{"compound": "amorphous SiO2 with 4.1 OH per nm²", "system": "tetraisopropoxohafnium adsorbed on a full inhibitor layer of acetic acid (bound by AcOH + OH* → C2H3O2* + H2O; 3.4 per nm²), 1.45 nm² cell", "method": "transition-state theory on optB88-vdW//r2SCAN+rVV10", "remark": "not checked against measurements; one patch of a glass that a learned potential made; the slab has a lower form; with estimated vibrations", "Arrhenius activation energy of molecular desorption at 250 °C [eV]": 1.86, "log10 of the first-order rate constant for molecular desorption in s⁻¹ at 150 °C": 0.9, "log10 of the first-order rate constant for molecular desorption in s⁻¹ at 250 °C": 5.2, "log10 of the first-order rate constant for molecular desorption in s⁻¹ at 350 °C": 8.0}